DFT results

melt-quenched amorphous SiC0.695 (ρ = 2.399 g/cm³) by r²SCAN+rVV10 (remark: a learned potential made the glass) → Young modulus 173 GPa, average bond length d_avg 2.016 Å, ΔEf 0.300 eV atom⁻¹, hydrostatic pressure -8.9 GPa
melt-quenched amorphous Hf23.5Zr11.1O58.3N7.2 by r²SCAN with HSE06's shift (remark: a learned potential made the glass) → calculated optical band gap Eg from the Tauc plot 3.96 eV, refractive index at 633 nm 2.225
melt-quenched amorphous silver-antimony-tellurium-selenium (6 at.% Ag, 38 at.% Sb, 20 at.% Te and 36 at.% Se) by r2SCAN (remark: a learned potential made the glass) → DC dielectric constant 34.5
melt-quenched amorphous Sn-doped Ga2O3 (13 cation % Sn) by r²SCAN+rVV10 (remark: a learned potential made the glass) → mass per unit volume 5.510 g cm⁻³, Young modulus 119 GPa, average cation coordination number 4.78, average bond length d_avg 1.921 Å, ΔEf -1.97 eV atom⁻¹